DFT results

- zinc-blende ZnO, neutral oxygen monovacancy, 32-atom simulation cell: PBE average outward relaxation of the first-neighbor shell around the defect -0.169 Å, largest displacement of a host atom 0.169 Å
- Nb2TaN3 (space group Amm2, No. 38), (010) slab, 7.3-Å-thick slab: PBEsol computed bandgap 0.0 eV
- Ga2SeS, neutral S-on-Se antisite in a sheet, 32-atom cell, from the pure elements: MACE-MPA-0 (machine-learned potential) formation energy -0.1 eV
- GaIn2NAs2 (space group I-4m2), (100) surface, 4.0 Å film: PBE surface formation energy 0.4 J/m^2
- WHfO4 (space group P4/mmm, No. 123), (101) slab, 8.6-Å-thick slab: PBEsol density of states within about 0.2 eV of the Fermi energy 0.555 states/eV per atom
- ordered Ge0.5Si0.5O2 (space group P2_1, No. 4), (001) slab, 14.1-Å-thick slab: HSE06@PBE E_vac − E_VBM 9.5 eV
- moncheite (platinum ditelluride), neutral platinum monovacancy, 27-atom simulation cell: PBE+D3(BJ) average outward relaxation of the first-neighbor shell around the defect 0.080 Å, largest displacement of a host atom 0.080 Å
- BiMg2SbN4 (space group I-4m2, No. 119): r2SCAN density of states within about 0.4 eV of the Fermi energy 0.167 states/eV per atom
- GaAlP2 (space group Cm), neutral P vacancy (site 3 of 6), 36-atom cell, from the pure elements: PET-OMat-S (machine-learned potential) formation energy 3.6 eV
- Ti2ZrHfO8 (space group I-4, No. 82), neutral oxygen monovacancy (site 2 of 2), 24-atom supercell, referenced to the pure elements: PBE formation energy 5.5 eV
- Ge2PBr (space group Pmn2_1, No. 31), two-dimensional crystal, thickness of 2 layers: LDA electron affinity χ 4.6 eV
- InKTe2 (space group I4/mcm, No. 140), (101) slab, 11.3-Å-thick slab: AM05 surface formation energy 0.3 J/m^2
- ordered CdSe0.5S0.5 (space group Pmn2_1, No. 31): revPBE+D3 (remark: doubtful: it includes the strain energy of another functional's geometry) formation enthalpy -0.7 eV/atom
- FeB-type titanium monoboride: PBEsol density of states within about 0.2 eV of the Fermi energy 0.496 states/eV per atom
- CrPtSe4, sheet: PET-OMat-S (machine-learned potential) (remark: doubtful: the cell and its end members may not have kept one structure) mixing energy relative to isostructural CrSe2 and PtSe2 sheets 41.85 meV/atom
- PdNi3Ge2Si2 (space group Pm, No. 6): PBEsol average volume per atom 13 Å³ per atom